First-principles data

When SrCa3Mg2Se6 in C2 is calculated with AM05 (remark: doubtful: the cell and its end members may not have kept one structure), the energy of mixing from Ca2MgSe3 and Sr2MgSe3 in the Immm structure is 4.946 meV/atom.